Q: What does rev-vdW-DF2 give for Ti(CH3)2Cp2 adsorbed on Si-terminated C54-TiSi2(111) precovered with 2.8 (Cp) per nm² (in-plane cell area 1.82 nm²)?
A: The longest Ti-C bond length within the adsorbate is 2.44 Å and the longest C-C bond length within the adsorbate is 1.42 Å.